[PBEsol+DMFT] magnesium vanadium oxide (Mg3VO4) in Cmmm, vanadium-site Cr, 1-in-4 replacement: largest lasting moment of a d shell in the paramagnet = 3.871 μB, largest instantaneous moment of a d shell = 3.917 μB